DFT results

formula	case	functional	remark	result
an isolated pair of neutral He and Rh atoms	lowest electronic state found, spin-unrestricted	scalar-relativistic ωB97M-V	unlike r2SCAN's	net number of unpaired spins (2 Å apart) 1; net number of unpaired spins (2.2 Å apart) 1; net number of unpaired spins (2.4 Å apart) 1; net number of unpaired spins (2.6 Å apart) 1; net number of unpaired spins (2.8 Å apart) 1
clean W(110)	reaction Hf(NMe2)4 → C8H23HfN4* + H* (by C-H scission; Hf(NMe2)4 = tetrakis(dimethylamido)hafnium) at a full inhibitor layer of methanesulfonic acid (bound by MeSO3H → CH3SO3* + ½ H2; 6.1 per nm²), less one molecule per cell,, in-plane cell area 1.48 nm²	r2SCAN+rVV10	not checked against measurements; a lower path may exist; an unconfirmed saddle; the inhibitors move aside, over an unknown barrier	transition-state energy (relative to the separated reactants) 0.87 eV; shift of the transition-state energy by the inhibitor (inhibited less uninhibited surface, each at its best site) 4.49 eV